DFT results

r²SCAN run on RhCuF₆ (P-31c) finished: shortest Cu–F bond length = 1.94 Å, shortest Rh–F bond length = 1.95 Å
r²SCAN run on Pt₃HfSc₂ (Immm) finished: shortest Hf–Pt bond length = 2.72 Å, shortest Sc–Pt bond length = 2.74 Å